monoclinic KNdRu<sub>4</sub>As<sub>4</sub> (C2/m, No. 12) by r2SCAN meta-GGA → density 7.65 g/cm^3, energy above the lowest-energy combination of other phases 42 meV atom⁻¹, DOS(E<sub>F</sub>) 0.45 per eV per atom
monoclinic MnAl<sub>2</sub>O<sub>5</sub> (C2/m, No. 12) by r2SCAN+U → density 4.05 g/cm^3, energy above the lowest-energy combination of other phases 107 meV atom⁻¹
cubic LiClO<sub>4</sub> (P-43m, No. 215) by GGA-PBE → density 2.45 g/cm^3, energy above the lowest-energy combination of other phases 174 meV atom⁻¹, atomisation energy per atom 3.04 eV atom⁻¹; vs observed: LiClO4 (orthorhombic, Pnma): density 2.428 g/cm³
LiNiO2 (C2) by r2SCAN+U → density 4.92 g/cm^3, energy above the lowest-energy combination of other phases 16 meV atom⁻¹; vs observed: LiNiO2 (layered, R-3m): density 4.8 g/cm³ (theoretical (crystallographic) density)
Mg4OF6 (P63mc) by r2SCAN+rVV10 → density 3.42 g/cm^3, energy above the lowest-energy combination of other phases 189 meV atom⁻¹, atomisation energy per atom 4.93 eV atom⁻¹
monoclinic CaEu<sub>3</sub>N<sub>2</sub>Br<sub>2</sub> (Cm, No. 8) by r2SCAN meta-GGA → density 6.44 g/cm^3, energy above the lowest-energy combination of other phases 13 meV atom⁻¹, atomisation energy per atom 4.22 eV atom⁻¹, DOS(E<sub>F</sub>) 0.33 per eV per atom
hexagonal CsPd<sub>2</sub>Hg<sub>3</sub> (P6/mmm, No. 191) by r2SCAN+rVV10 → density 10.43 g/cm^3, energy above the lowest-energy combination of other phases 39 meV atom⁻¹, atomisation energy per atom 2.24 eV atom⁻¹, DOS(E<sub>F</sub>) 0.36 per eV per atom
hexagonal K<sub>2</sub>PbBi<sub>3</sub> (P6<sub>3</sub>/mmc, No. 194) by r2SCAN meta-GGA → density 7.00 g/cm^3, energy above the lowest-energy combination of other phases 17 meV atom⁻¹, atomisation energy per atom 2.25 eV atom⁻¹, DOS(E<sub>F</sub>) 0.47 per eV per atom